Simulation summary

- wurtzite Al0.67Sc0.33N with compensating vacancies on 2.08% of the cation sites and compensating vacancies on 2.08% of the N sites, stress-free, one quasi-random Al31Sc16N47 cell: r²SCAN+rVV10 volumetric mass density 3.318 g cm⁻³, effective polar phonon frequency (⊥ c) 599 1/cm, effective polar phonon frequency along the c axis 463 1/cm
- bare TiN(100), reaction [C4H9S]* + WCl5 → Cl* + [C4H9S]WCl4 at a full inhibitor layer of butanethiol (bound by BuSH → C4H9S* + ½ H2; 5.6 per nm²), 1.78 nm² cell, gas at 10 Pa: transition-state theory on rev-vdW-DF2//r²SCAN+rVV10 (remark: not checked against measurements; from a constrained structure, not a true saddle; other bonds change too; the reference layer relaxed to a lower form; the top may be a constrained point on the way into the layer; with estimated vibrations) Arrhenius activation energy referenced to the adsorbed state at 400 °C 2.94 eV, log k (base 10, k in s⁻¹) for the surface reaction from the adsorbed state at 400 °C -9.8, lg of the reactive collision probability at the surface at 400 °C -23.7
- the reaction H2* → 2 H* on Rh(111) precovered with 1.3 (Cp) per nm², 1.57 nm² cell: r²SCAN+rVV10//rev-vdW-DF2 (remark: not checked against measurements; it may split as it lands; the slab's lower magnetic state isn't used) ΔEr (each adsorbed species calculated separately) -0.69 eV
- CH2CN/δ-Ni2Si(100) (Ni-terminated, axes b < a < c): rev-vdW-DF2 (remark: this method missed its lab check) formation energy taking CH4(g), NH3(g) and H2(g) as reference states 2.59 eV
- ordered Sc0.125Al0.875N (No. 8), Na(i), chemically ordered alloy, growth conditions giving the lowest formation energy, Δμ(Na) = 0 eV with respect to elemental Na: r²SCAN with HSE06 band edges + a polaron self-interaction correction (remark: a lower state may be missing; not checked against measurements) formation energy in the 0 charge state with the Fermi level at the valence band maximum 5.36 eV
- dried non-crystalline SiO2 featuring exposed, strained Si sites and free OH groups at an areal density of 1.4 nm⁻², reaction Mo(CO)6 → MoC6O6* (in which the surface's Si-O bond parts), surface cell area 1.45 nm²: ωB97M-V//r²SCAN+rVV10 (remark: r2SCAN+rVV10 missed its lab check on barriers; one patch of a glass that a learned potential made; the slab has a lower form) energy barrier with respect to the adsorbed state 1.60 eV, TS energy relative to separated reactants 0.90 eV
- YSi (Cmcm), Si on Y's site, lowest such form found: r²SCAN + dilute-defect thermodynamics (remark: not checked against measurements; uses lower magnetic states in which it wasn't relaxed) effective formation energy at 300 °C in the stoichiometric crystal 2.72 eV, effective formation energy at 300 °C with 0.2 at.% excess Si -0.02 eV, effective formation energy at 300 °C with 0.2 at.% excess Y 6.88 eV
- polar orthorhombic (Pca21) HfO2 with La on 6.25% of the cation sites, Si on 3.12% of the cation sites and compensating vacancies on 1.56% of the O sites, stress-free, one quasi-random Hf29La2SiO63 cell, single domain, axis 1 the long one and 3 along the polarization as counted from fluorite: hybrid DFT (HSE06) (remark: not checked against measurements; a more distorted form of the stress-free polar phase is lower) e33 piezoelectric coefficient -1.20 C/m2, e31 piezoelectric coefficient -1.77 C/m2, e32 piezoelectric coefficient -1.24 C/m2, e15 piezoelectric coefficient -0.22 C/m2, e24 piezoelectric coefficient 0.56 C/m2
- reaction Mo((CH3)3CN)2Cl* → Mo((CH3)3CN)2* + Cl* on Mo(110): optB88-vdW//rev-vdW-DF2 (remark: the same calculation in rev-vdW-DF2 missed its lab check; the barrier may be too low, as DFT didn't follow the whole path) activation energy from the adsorbed reactant 0.27 eV
- O on the N site at the 180° domain boundary on the (10-10) plane in wurtzite AlN, zigzag IDB*, εxx = εyy = +4% with z along the polar axis, charge q = +1, 1 defect per 94 Å² of domain wall: PBEsol on r²SCAN+rVV10 geometries (remark: not checked against measurements; uncorrected for its images' field, which can attract the wall) energy of attraction between the defect and the domain wall (negative if they repel) 0.094 eV, defect energy offset between the two domains, magnitude 0.001 eV
- non-crystalline HfAl2O5, reaction Al-O + NH3 → Al-NH2 + H-O of one molecule with one Al-O bond, at one 1.83 Å bond picked for a low transition state and for a low product, with the attacked Al bonded to 4 O, and the leaving O to 2 Al and 1 Hf at angles of 109° and 132° to the bond, before the molecule comes: r²SCAN+rVV10 (remark: a learned potential made the glass) Bader charge on Al at the site of attack 2.50 e, Bader charge on the leaving O atom -1.57 e
- Ru(0001), with a quarter layer of O in hcp hollows (2×2), N atom (bonded to H and 2 C) of intact adsorbed imidazole, coverage 0.99 per nm²: r²SCAN+rVV10 N–H bond length 1.00 Å, length of the shortest nitrogen–carbon bond 1.34 Å, longest N–C bond length 1.37 Å, vertical position with respect to the top non-H surface atom prior to adsorption 3.0 Å
- fluorinated α-Al2O3(0001), with 15.3 F per nm², ligand transfer F* + GeCl4 → Cl* + GeFCl3, which hands Cl to a top Al atom (originally bonded to 3 O and 3 F), 1.37 nm² cell: rev-vdW-DF2//r²SCAN+rVV10 (remark: not checked against measurements) ΔE_ads before reaction (negative if bound) -0.26 eV, reaction energy from the separated reactants to the separated products, in the surface's lowest form found 1.22 eV
- In-substituted Pbca Hf0.5Zr0.5O2 (antipolar orthorhombic), In/(all cations) = 12.5%, compensating O vacancy site fraction = 3.12%, zero pressure, one Hf14Zr14In4O62 SQS: DFT-PBEsol (remark: not checked against measurements) total energy relative to the ferroelectric orthorhombic phase (Pca21) -8.4 meV per formula unit
- N vacancy in the near-interface region of Si3N4 on polar-face Al0.25Ga0.75N, depth 2.3 Å in a-Si3N4 from interface 2 with the N face (000-1) of Al0.25Ga0.75N, site with 3 Si neighbours: DFT (r2SCAN) (remark: one site in one model; a metastable level in HSE06; the defect moves or rebonds away from this site; a nearby site is lower; a lower state of another sort isn't counted; not converged with the cell's size; the same calculation in HSE06 missed its lab check) +2/+1 CTL relative to the Al0.25Ga0.75N VBM 1.60 eV
- gas-phase dissociative electron attachment e⁻ + PtCp(OH) → PtCp + OH⁻: PBE0-D3(BJ)//ωB97X-D3(BJ) (remark: not checked against measurements) thermochemical threshold at 0 K 2.11 eV
- amorphous In-Zn oxide (In:Zn = 1:2), Zn atom (bonded to 4 O; 2.34 Å from the defect) at interstitial H (charge -1; as a hydroxyl; nearest metals Zn at 2.3 Å, Zn at 2.6 Å, Zn at 2.6 Å, Zn at 2.6 Å and Zn at 2.7 Å): DFT (r2SCAN) (remark: such values missed their lab check; a learned potential made the glass; it may ionize in a larger cell; metals trap two of the electrons, and in HSE06 such forms are almost never as stable as charge +1) ⁶⁷Zn quadrupole coupling C_Q (eQV_zz/h) -18.6 MHz, electric field gradient asymmetry parameter 0.47
- tetragonal (P42/nmc) ZrO2 with La on 3.12% of the cation sites, Y on 3.12% of the cation sites and compensating vacancies on 1.56% of the O sites, stress-free, one quasi-random Zr30LaYO63 cell: r²SCAN+rVV10 V/N_cation 33.98 Å3
- SiHI2(ads) → SiHI(ads) + I(ads) on Si-terminated PtSi(011) (axes b < a < c): rev-vdW-DF2 (remark: the saddle has no imaginary mode on a rigid slab) Si-I separation at the saddle point for the dissociating bond 2.77 Å, net charge on the adsorbate at the saddle point (Bader partitioning) 0.09 e, ZPE correction to Ea,fwd -0.02 eV
- amorphous phase of In-Ga-Zn-O with 2:1:2 cation stoichiometry, O atom (bonded to 2 In and 1 Ga; 3.29 Å from the defect) at an O vacancy holding one H (charge -1; as H on metal; the missing O was bonded to 2 In, 1 Ga and 1 Zn; nearest metals Zn at 1.9 Å, In at 2.0 Å, In at 2.5 Å, Ga at 2.6 Å and Zn at 3.2 Å): LAK on r²SCAN geometries (remark: such values missed their lab check; a learned potential made the glass; metals trap two of the electrons, and in HSE06 such forms are almost never as stable as charge +1) ¹⁷O quadrupole coupling C_Q (eQV_zz/h) 3.99 MHz
- gaseous NbFCl3⁻, triplet, anion of: trichlorofluoroniobium: ωB97X-D3(BJ) charge on the Nb atom from Hirshfeld population analysis (HPA) 0.50 e, charge on the F atom from Hirshfeld population analysis (HPA) -0.35 e, Hirshfeld charge per Cl atom -0.39 e, unpaired spin population on niobium from Hirshfeld analysis 1.64, unpaired spin population on fluorine from Hirshfeld analysis 0.06, Hirshfeld spin on each Cl 0.10
- pristine Cu(111), N atom (bonded to 2 O) of intact adsorbed NO2, adsorbate coverage of 1.14 per nm²: r²SCAN ΔSCF on r²SCAN+rVV10 geometries Fermi-referenced N 1s XPS binding energy calibrated to a single measured peak 400.57 eV
- gaseous Ru(C6H6)(chd), chd: 1,3-cyclohexadiene: ωB97M-V//PBE0-D3(BJ) ground-state spin multiplicity, M = 2S + 1 1
- the gas-phase dissociative electron attachment e⁻ + iPrOH → CH3CHOH + CH3⁻, parent molecule: isopropanol: ωB97M-V//ωB97X-D3(BJ) (remark: not checked against measurements) thermochemical threshold at 0 K 3.60 eV
- the intermediate in the aqueous cleavage of the Si-O bond of Si(CH2Cl)(OH)2-OSiH3 (a cluster model of a low-k film or a silane's monolayer) by HF2⁻, 3 further explicit waters, etchant at 1 mol/L, associative path; at this point: adduct: ωB97M-V/SMD//B3LYP-D4 Wiberg bond index of the Si–O bond to the leaving group 0.59, IAO charge on the central Si atom 1.80 e, IAO charge on the leaving O -1.04 e, Wiberg bond order (WBO) of the new silicon–fluorine bond 0.41
- Si DB with Si_2O backbonding near the SiO2/Si(001) interface, 1.2 Å into the Si from interface 1, total charge 0, reaction: Si• + H2O → Si-OH + H: hybrid DFT (HSE06) (remark: one path at one site in one model; the released atom ends up bonded, not free; an end point may not be fully relaxed; the path dips below its start; not checked against measurements) ΔEIS vs. DB⁰ + H2O(g) -0.12 eV
- gas-phase reaction C6H5NH2 + SiH(OSiH3)3 → H2 + Si(OSiH3)3(NHC6H5), second reactant: a molecular model of a hydride; surface modeled: silica: ωB97X-D3(BJ) activation entropy ΔS‡ at 298 K and 1 bar for the singlet pathway from isolated reactants -215.6 J/(mol K), ΔE_ZPE (singlet TS minus separated reactants) -4.2 kJ mol⁻¹
- unmodified WO3(001) in the monoclinic phase, ordered monolayer of the thiol C4H10S (R-SH → RS* + H*, R = butyl, H* on a surface anion), packing density 1.84 molecules/nm², 1 per supercell: rev-vdW-DF2 (remark: protons moved, so the layer isn't quite the equation's product) number of gauche torsions along the tails, Ng 0 per cell, average number of bonds to the surface 1 per molecule, S(molecule)–W(surface) bond length 2.86 Å
- H-terminated Si(111) (one H per top-layer Si atom), Xe atom (no bond to the surface) of reacted XeF2 (split into Xe (with no bond to the surface), F (on Si) and HF (with H from the slab, with no bond to the surface)), adsorbate coverage of 0.87 per nm²: r²SCAN ΔSCF on r²SCAN+rVV10 geometries (remark: not checked against measurements; other products may be lower) Xe 3d5/2 core-level shift with respect to Xe bound to 2 F atoms in gaseous XeF2 -4.47 eV, Xe 3d5/2 XPS shift due to initial-state effects, relative to Xe with 2 bonded F neighbors in XeF2 vapor -3.48 eV, final-state contribution to the Xe 3d5/2 core-level shift relative to Xe bonded to 2 F in gas-phase XeF2 -0.99 eV
- bare Cu(111) vs. a-HfO2 (6.7 OH/nm²), initial uptake of (cyclopentadienyl)trimethoxohafnium after the inhibitor bis(dimethylamino)dimethylsilane (100 Pa; a layer with a one-molecule gap in each cell wherever it stays), precursor pressure of 10 Pa: transition-state theory on rev-vdW-DF2//r²SCAN+rVV10 (no better than guessing on published processes) (remark: this method missed its lab check on sticking probabilities; first steps on ideal surfaces, not a film's selectivity; one patch of a glass that a learned potential made; the limits are for a further step that takes 1 s or no time; this approach missed its lab check on selectivity; uptake on HfO2 may be too high) lower limit of log10 of the uptake-rate ratio Cu(111)/HfO2 at 150 °C -7.9, lower limit of log10 of the uptake-rate ratio Cu(111)/HfO2 at 250 °C -9.3, lower limit of log10 of the uptake-rate ratio Cu(111)/HfO2 at 350 °C -9.0, upper estimate of log10 of the uptake rate on Cu(111) relative to HfO2 at 150 °C -6.7, upper estimate of log10 of the uptake rate on Cu(111) relative to HfO2 at 250 °C -6.2, upper estimate of log10 of the uptake rate on Cu(111) relative to HfO2 at 350 °C -4.7
- pair of neutral B and Ar atoms in vacuum, state: lowest found, energy reference: free atoms: scalar-relativistic r²SCAN (remark: not checked against measurements) interatomic potential energy U(r) at r = 1.3 Å 7.742 eV, interatomic potential energy U(r) at r = 1.4 Å 5.248 eV, interatomic potential energy U(r) at r = 1.5 Å 3.666 eV, interatomic potential energy U(r) at r = 1.6 Å 2.631 eV, interatomic potential energy U(r) at r = 1.8 Å 1.427 eV, interatomic potential energy U(r) at r = 2 Å 0.786 eV
- amorphous indium gallium oxide with an atomic In:Ga ratio of 1:5, Ga atom (neighbours O at 1.85, 1.89, 1.92, 1.97 and 2.11 Å; nearest metal Ga at 2.91 Å; 4.99 Å from the defect) at an O vacancy (charge +1; the missing O was bonded to 1 In and 3 Ga; nearest metals Ga at 1.9 Å, Ga at 2.2 Å, Ga at 2.3 Å, In at 2.5 Å and Ga at 3.4 Å): HSE06 on r²SCAN geometries (remark: not checked against measurements; a learned potential made the glass; this method's Ga and In couplings were 30 to 70% too small in two measured radicals; the isotropic part lacks core polarization; this form is never the stable one in HSE06) ⁶⁹Ga isotropic hyperfine coupling constant 96.0 MHz, ⁶⁹Ga hyperfine tensor principal component with the smallest absolute value 93.0 MHz, gallium-69 principal hyperfine parameter A of intermediate magnitude 93.0 MHz, ⁶⁹Ga hyperfine principal value (largest in magnitude) 102 MHz